Calculated properties

At the PBEsol at r²SCAN's lattice level, a vacancy of Zn next to interstitial H in zinc-blende ZnS [F-43m] (charge -1, C3v symmetry) shows a length of the H–S bond at the defect center in a supercell of 64 lattice sites with single-k-point sampling of 1.381 Å.